The reaction [C6H5S]* + HfCl4 → Cl* + [C6H5S]HfCl3 at a full inhibitor layer of benzenethiol (bound by PhSH + OH* → C6H5S* + H2O; 4.2 per nm²), less one molecule per cell, on a-HfO2 with an OH site density of 6.7 sites/nm² (10 Pa gas pressure, 1.19 nm² cell) was studied in transition-state theory on optB88-vdW//r2SCAN+rVV10 (remark: not checked against measurements; in the adsorbed product the ligand only bridges to the surface; one patch of a glass that a learned potential made; with estimated vibrations), where its kB T² d ln k_des/dT for the gaseous product at 250 °C equals 1.10 eV and its common logarithm of k_des in s⁻¹ for the volatile product at 250 °C equals 9.4.
The reaction Hf(NMe2)4 → Hf(NMe2)3* + NMe2* (Hf(NMe2)4 = tetrakis(dimethylamido)hafnium) at a full inhibitor layer of ethanol (bound by EtOH → C2H5O* + ½ H2; 5.7 per nm²), less one molecule per cell, on clean (0001) facet of Ru (in-plane cell area 1.57 nm²) was studied in rev-vdW-DF2//r2SCAN+rVV10 (remark: not checked against measurements; an unconfirmed saddle; the inhibitors move aside, over an unknown barrier), where its transition-state level, with the zero of energy at the separated reactants equals 0.98 eV, its energy barrier with respect to the adsorbed state equals 1.25 eV and its inhibitor-induced shift in transition-state energy (inhibited minus uninhibited surface, each at its best site) equals 3.54 eV.
ZrB12 [Fm-3m] (at the r2SCAN equilibrium geometry) was studied in LAK + Boltzmann transport with a constant relaxation time (remark: the same calculation in r2SCAN missed its lab check on Hall coefficients for a constant mean free path), where its initial slope dρ_H/dB of the ordinary Hall resistivity at 295 K (negative if electron-like) equals -2.42 ×10⁻¹⁰ m³/C.
Within scalar-relativistic LDA, a single gas-phase pair of neutral Ca and Cd atoms (ΔE = E_pair − ΣE_atom, lowest electronic state identified) (remark: not checked against measurements) is found to have a potential energy of interaction with the atoms 2 Å apart of 4.155 eV, a potential energy of interaction with the atoms 2.2 Å apart of 2.301 eV, a potential energy of interaction with the atoms 2.4 Å apart of 1.201 eV, a potential energy of interaction with the atoms 2.6 Å apart of 0.477 eV, a potential energy of interaction with the atoms 2.8 Å apart of 0.071 eV and a potential energy of interaction with the atoms 3 Å apart of -0.143 eV.
the gas-phase dissociative ionization e⁻ + IrMeCl3 → IrCl3 + CH3⁺ + 2 e⁻ was studied in r2SCAN-D4//ωB97X-D3(BJ) (remark: not checked against measurements), where its 0 K thermochemical threshold energy equals 12.34 eV.
Within r2SCAN on r2SCAN+rVV10 geometries, the adsorbed product of the step O-Hf(C5H5)(NMe2)2* + O3 → O-Hf(C5H5)(NMe2)(NMeCH2-OOOH)* (earlier: HfCp(NMe2)3 binds at O-H and loses NMe2 as HNMe2) on OH-terminated α-cristobalite SiO2(101) bearing 4.9 single Si–OH groups per square nanometer (coverage = 0.61/nm2) (remark: the product may have lower forms) is found to have a ΔE_vac (adsorbate-covered minus adsorbate-free surface) of -0.70 eV.
The 28 Zn atoms in non-crystalline In–Ga–Zn oxide with [In]:[Ga]:[Zn] = 2:1:2 (quenched, defect-free, sample ID 2) was studied in r²SCAN (remark: not checked against measurements; a learned potential made the glass), where its atom-to-atom spread (1σ) of the initial-state Zn 1s shift equals 0.27 eV, its lowest Zn 1s binding energy relative to the mean over Zn atoms (initial state) equals -0.61 eV and its largest upward shift of the Zn 1s core-level binding energy from its site-averaged value (initial-state model) equals 0.43 eV.
Within transition-state theory on HSE06-D3(BJ)//r2SCAN+rVV10, the etch step (*Ge)2(*GeH)GeH + H2O(g) → (*Ge)(*GeH)GeH(OH) + *GeH (H2O breaking the Ge-Ge back bond) on Ge(100)-(2×1):H with one H on each dimer atom (1.28 nm² slab cell) (remark: r2SCAN+rVV10 missed its lab check on barriers) is found to have a log10 of the gas-surface reaction rate per open site in s⁻¹ at 1 Torr and 25 °C, gas phase as the initial state of -23.2, a log10 of the gas-surface reaction rate per open site in s⁻¹ at 1 Torr and 250 °C, gas phase as the initial state of -12.2, a log10 of the gas-surface reaction rate per open site in s⁻¹ at 1 Torr and 600 °C, gas phase as the initial state of -6.2, a log10 of the kinetic constant in s⁻¹ for the adsorbed molecule passing over the barrier at 25 °C of -17.5 and a log10 of the kinetic constant in s⁻¹ for the adsorbed molecule passing over the barrier at 250 °C of -5.2.
Within GGA-PBEsol, a single Ir adatom atop a coherently strained Ru monolayer on Ir(111) (remark: not checked against measurements; the added element's arrangement is assumed) is found to have a ΔE_hop, easy direction of 0.582 eV.
a substrate-free ZrO2 film with a thickness of 5 cation layers, cut parallel to the (111) plane of the polar Pca21 crystal (polar along c, each face carrying 4 H2O per 46 Å² cell, with 1 H⁺ fewer on the positive face and 1 more on the negative face) was studied in PBEsol on r2SCAN+rVV10 geometries (remark: not checked against measurements), where its surface formation energy (mean of both faces, relative to the crystal and free H2O at 0 K) equals -0.40 J m-2, its total energy referenced to the bulk monoclinic (P21/c) crystal and isolated H2O molecules at T = 0 K equals -61.6 meV per cation, its E(parent bulk) − E(monoclinic P21/c bulk) equals 52.3 meV per cation and its energy change per cell on H2O uptake, relative to the bare film (negative if favourable) equals -9.652 eV.
the step in which adsorbed Mo(CO)6 and adsorbed O react to give adsorbed Mo(CO)5 and adsorbed CO2 on Mo(321) was studied in harmonic transition-state theory on optB88-vdW//rev-vdW-DF2 (remark: the same calculation in rev-vdW-DF2 missed its lab check on barriers; a lower path, on which other bonds change too, may exist), where its log10 k_fwd (s⁻¹ per site, unit coverages) at 200 °C equals -10.9, its log10 k_fwd (s⁻¹ per site, unit coverages) at 300 °C equals -6.8, its log10 k_fwd (s⁻¹ per site, unit coverages) at 400 °C equals -3.9 and its log₁₀(k_−1/s⁻¹), reverse step, per site with θ = 1 for each reacting adsorbate, T = 300 °C equals -4.3.
Within HSE, interstitial H at the interfaces of SiO2 on both polar surfaces of GaN (2.4 Å into amorphous SiO2 from interface 2, N face (000-1) of GaN against SiO2, bonded to 1 O at charge +1 and to 1 Ga at charge -1) (remark: one site in one model; its depth differs with its charge; this method missed its lab check) is found to have a trap energy ET − EV for the +1/-1 transition, with respect to the GaN valence band of 3.17 eV, a (+1/-1) charge transition level below the CBM of GaN of 0.04 eV, a defect level (+1/-1) above EV of a-SiO2 of 4.21 eV and a trap depth below the conduction band of amorphous SiO2, +1/-1 transition of 3.26 eV.
An interstitial nitrogen atom in InGaZnO4 [P2/m] (Ga and Zn ordered in rows, charge +2, C1 symmetry, local vibrational mode: the 3rd highest of 3 found about its light atoms, mostly of atoms other than the defect's N) was studied in HSE06 at r2SCAN's lattice (remark: its lab check passed, but had no case like this; further local modes may be missing), where its harmonic frequency equals 787 1/cm.
Within r²SCAN, an O atom (bonded to 1 In and 3 Zn; 3.59 Å from the defect) at an O vacancy (charge 0; the missing O was bonded to 2 In, 1 Ga and 1 Zn; nearest metals In at 1.9 Å, In at 2.2 Å, Ga at 2.4 Å, Zn at 3.0 Å and Zn at 3.4 Å) in non-crystalline In–Ga–Zn oxide with [In]:[Ga]:[Zn] = 2:1:3 (remark: not checked against measurements; a learned potential made the glass; includes a lasting rearrangement of the glass; with the core hole its sign may differ) is found to have a ΔEB(O 1s, initial state) with respect to the pristine-film O average of 0.51 eV and an initial-state O 1s core-level binding energy shift relative to the same atom in the defect-free structure of 0.02 eV.
Within GGA-PBEsol, randomly placed Ca vacancies in Al2Ca [Fd-3m] (5.9 per 100 lattice sites, or 18% of the Ca sites) is found to have an atomic RMSD from ideal lattice sites of 0.07 Å and a largest principal strain against the perfect crystal at equal volume (in any cell, uncertain by up to 2 points) of 0.3 %.
Within harmonic transition-state theory on rev-vdW-DF2, the Br-transfer step from adsorbed WOBr2 to the W(110) surface, WOBr2* → WOBr* + Br* (remark: this method missed its lab check on barriers; an earlier saddle may be higher) is found to have a log10 of the forward rate constant in s⁻¹ at 200 °C of 12.9, a log10 of the forward rate constant in s⁻¹ at 300 °C of 12.8, a log10 of the forward rate constant in s⁻¹ at 400 °C of 12.7 and a log₁₀(k_−1/s⁻¹), reverse step, per site with θ = 1 for each reacting adsorbate, T = 300 °C of 4.1.
nitrogen outdiffusion at the rhodium (111) surface (absorbed N (up to 2.15 Å deep) to adsorbed, each in its lowest-energy site, 1.8 atoms/nm²) was studied in RPBE + harmonic transition-state theory on rescaled rev-vdW-DF2 geometries and vibrations, where its common logarithm of the first-order rate constant (s⁻¹) at 200 °C equals 12.6, its common logarithm of the first-order rate constant (s⁻¹) at 300 °C equals 12.7 and its common logarithm of the first-order rate constant (s⁻¹) at 400 °C equals 12.8.
the gas-phase dissociative ionization e⁻ + Ta(tBu)Cl4 → Ta(tBu)Cl3⁺ (rearranged) + Cl + 2 e⁻ was studied in B2GP-PLYP-D3(BJ)//ωB97X-D3(BJ) (remark: not checked against measurements), where its 0 K thermochemical threshold energy equals 10.16 eV.
A defect pair of aluminum on a lattice site and an interstitial iron atom in c-Si (charge 0, spin 3/2, about Cs symmetry, nucleus: Si with 4 Si at 2.35 to 2.39 Å and 1 Fe at 2.80 Å, 2.8 Å from the atom with the most spin) was studied in DD-PBE0 on HSE06 geometries (remark: the isotropic part lacks core polarization), where its A_iso(²⁹Si) equals -6.14 MHz and its b(²⁹Si) (A∥ = a + 2b) equals 0.61 MHz.
Within transition-state theory on r2SCAN+rVV10, the reaction SiHCl3(g) → SiHCl2* + Cl* (dissociative adsorption) at neighbouring atoms of two dimers in one row (bare Ge and bare Ge) on 2×1-reconstructed Si(001), otherwise H-terminated (in-plane supercell area 2.36 nm²) (remark: this method missed its lab check on barriers) is found to have a common logarithm of the barrier-crossing frequency per free site, in s⁻¹, from the gas at 1 Torr and 400 °C of 1.4, a common logarithm of the barrier-crossing frequency per free site, in s⁻¹, from the gas at 1 Torr and 600 °C of 1.4, a common logarithm of the barrier-crossing frequency per free site, in s⁻¹, from the gas at 1 Torr and 800 °C of 1.5, a common logarithm of the barrier-crossing frequency per free site, in s⁻¹, from the gas at 1 Torr and 1000 °C of 1.5, a log10[k(400 °C)/s⁻¹], starting from the adsorbed state of 9.7 and a log10[k(600 °C)/s⁻¹], starting from the adsorbed state of 10.2.
Within HSE06 (partly with r2SCAN force constants) + T-matrix and Boltzmann transport, a cobalt atom occupying an indium lattice site in bixbyite In2O3 [Ia-3] (In position of site symmetry S6, charge state 0, defect density 1E20/cm³) (remark: the same calculation in r2SCAN missed its lab check) is found to have a reduction in lattice thermal conductivity at 300 K of 4.5 % and an excess thermal resistivity at 300 K of 3.7 m K/kW.
An oxygen vacancy in rutile TiO2 (charge +1, spin 1/2, about Cs symmetry, nucleus: O with 3 Ti at 1.87 to 2.05 Å, 2.05 Å from the atom with the most spin) was studied in HSE (remark: the defect's images may have set the spin's place; its structure isn't quite that of the measured centre), where its l = 1 component of the spin population in the atom's PAW sphere equals -0.008 electrons.
Within ωB97M-V//ωB97X-D3(BJ), the gas-phase ion-pair formation e⁻ + Al(vinyl) → Al⁺ + C2H3⁻ + e⁻ (remark: not checked against measurements) is found to have a 0 K thermochemical threshold energy of 8.45 eV.
Within transition-state theory on r2SCAN+rVV10, C6H6 adsorbed on clean (111) facet of Cu (10 Pa gas pressure, 0.88 nm² cell) is found to have a log10 of the equilibrium fractional coverage by the intact molecule at 250 °C, ignoring reactions of -3.7.
The band of the antisymmetric Si-Cl stretch of Cl bonded to Si (mixed with the skeletal bend at Si bonded to three Cl and O; 2 modes per cell) at the reacting site after the step O-H* + SiCl4 → O-SiCl3* + HCl on OH-terminated α-Al2O3(0001) with 15.3 bridging OH nm⁻² (1.4 nm² per periodic cell) was studied in GGA-PBEsol (remark: such values missed their lab check in r2SCAN+rVV10; the product may have lower forms; less sure, as it couples to atoms that were held), where its intensity-weighted mean harmonic frequency equals 527 1/cm.
Molybdenum diffusing by the vacancy mechanism in CoSi2 [Fm-3m] (substituting for Co, as a complex with a vacant Co site) was studied in PBEsol on r2SCAN geometries (remark: not checked against measurements; a structure wasn't relaxed in its final electronic state; an upper bound; activation energies built on it missed their lab check), where its migration barrier in all three dimensions equals 2.44 eV and its highest saddle-point energy for solute jumps, relative to the most stable solute–vacancy pair equals 1.28 eV.
the reaction H2O* → OH* + H* on Al/Rh-terminated RhAl(110) was studied in rev-vdW-DF2, where its breaking O-H bond distance at the TS equals 1.39 Å, its rigid-slab imaginary frequency at the first-order saddle point, given as a positive number equals 992 1/cm, its Q_ads^TS (Bader, net) equals -0.49 e and its zero-point energy correction to the forward activation energy equals -0.18 eV.
the gas-phase dissociative ionization e⁻ + SiF2(OSiMe3) → SiF(OSiMe3) + F⁺ + 2 e⁻ was studied in r2SCAN-D4//ωB97X-D3(BJ) (remark: not checked against measurements), where its 0 K thermochemical threshold energy equals 22.38 eV.
A C atom (in C8H10O2Ru; bonded to 3 H and C; one of 2 alike) of the adsorbed product of the step Ru(dmbd)(CO)3 → Ru(dmbd)(CO)2* + CO* (dmbd = 2,3-dimethylbutadiene) on uncovered (0001) face of cobalt (coverage = 1.19/nm2) was studied in r2SCAN on r2SCAN+rVV10 geometries (remark: the product may have lower forms), where its initial-state Bader charge of C (no core hole) equals -0.01 e, its q_Bader(C) with the core hole (hole charge included) equals -1.13 e and its increase in the adsorbate's Bader electron population with the core hole (an overestimate of the charge transfer) equals 0.70.
Within LAK on r2SCAN geometries, an O atom (bonded to 2 Ga and 1 Zn at 1.82 to 2.00 Å) in amorphous Ga-Zn-O with Ga:Zn = 5:1 (quenched, defect-free, sample ID 1) (remark: such values missed their lab check; a learned potential made the glass) is found to have a ¹⁷O QCC (C_Q) of 5.12 MHz.
Within r2SCAN+rVV10, the band of the rock of NH2 bonded to Si (5 modes per cell) at the reacting site before the step N-H* + Hf(NMe2)4 → N-Hf(NMe2)3* + HNMe2 on β-Si3N4(0001) covered with NH2 (6.0 nm⁻²) and NH (6.0 nm⁻²) (1.5 nm² per periodic cell) (remark: such values missed their lab check in r2SCAN+rVV10) is found to have an intensity-weighted mean harmonic frequency of 868 1/cm and a harmonic wavenumber with deuterium substituted for hydrogen of 676 1/cm.
a single Cu adatom on the adsorbate-free Ti-terminated TiN(111) face was studied in rev-vdW-DF2 (remark: the program warned about an electronic state), where its adatom–Ti bond length (shortest) at the most stable site equals 2.57 Å, its elevation above the unadsorbed surface's outermost atom at the energetically lowest site equals 1.89 Å, its Bader charge at the preferred adsorption site equals -0.66 e and its adatom local spin magnetic moment, magnitude, by Hirshfeld analysis at the energetically most favorable site equals 0.09 μ_B.